| Formula | Symmetry | Case | observed | Functional | Result |
|---|---|---|---|---|---|
| Ba3MgTe2S3 | P63/m | - | - | HSEsol | computed band gap 0.78 eV |
| ScZr2N3 | P-3m1 | pair: Sc Zr | - | a learned potential, in random cells that it relaxed and DFT didn't | ordering energy by a learned potential, in cells that it relaxed and DFT didn't -10 meV per atom |
| K2SnNb3O9 | P3m1 | - | - | r²SCAN | magnetic moment 0.00 μB/atom |
| LuCl3 (lutetium trichloride) | R-3c | - | - | r²SCAN | density-of-states mass of the electrons 1.98 mₑ; density-of-states mass of the holes 2.55 mₑ; electrons' least distance to the next band, among the states near their edge 0.09 eV; electron mass in the lightest direction 0.87 mₑ; electron mass in the heaviest direction 1.05 mₑ; distance from the electrons' edge to the other spin's 0.00 eV |
| KSr3Ti2Ta2O12 | P4/mmm | - | - | r²SCAN | volume 12.5 Å³/atom |
| Cd2GaAsS2 | Cmc2_1 | - | - | r²SCAN+rVV10 | volume 24.1 Å³/atom |
| Ti2O3 | C2/m | - | Ti2O3 (R-3c): formation enthalpy = -1518 kJ/mol (298 K) | r²SCAN | formation energy -3.11 eV/atom |
| AlHf4S8 | F-43m | - | - | r²SCAN+rVV10 | volume 20.6 Å³/atom |
| CaFeTi2O6 | P42/nmc | - | - | r²SCAN+U | shear modulus 114 GPa; Young's modulus 289 GPa |
| MnRhO4 | P-421m | - | - | r²SCAN+U | largest atomic moment 2.54 μB; magnetisation 0.00 T; size of the spin polarisation at Fermi level 0.00 %; lead of parallel spins over the best other order -5.5 meV per magnetic atom |
| Cs2Si2O3Se2 | P-43m | - | - | HSE | magnetic moment 0.00 μB/atom |
| YMn2H | C2/m | - | - | GGA-PBEsol | volume 12.7 Å³/atom |
| (112)-oriented BaAg2Sn2 surface | I4/mmm | - | - | r²SCAN | surface energy 0.64 J/m2 |
| (010)-oriented Be2Ge3O8 surface | Pmn2_1 | - | - | r²SCAN | surface energy 0.62 J/m2 |
| ThZr6Ni7In3PbBi3 | R3 | temperature: 300 | - | r²SCAN+rVV10 | lattice thermal conductivity along c at 300 K by the Boltzmann equation in r2SCAN 5.72 W/(m K) |
| LiCuAsP3 | P-1 | temperature: 300 | - | r²SCAN+rVV10 | lattice thermal conductivity along c at 300 K by the Boltzmann equation in r2SCAN 6.96 W/(m K) |